First-principles data

Compound  System  Theory  Centroid–Hf–centroid angle of the Cp rings [degrees]
gaseous HfCp2Cl2⁺  doublet, cation of: dichlorobis(cyclopentadienyl)hafnium  ωB97X-D3(BJ)  119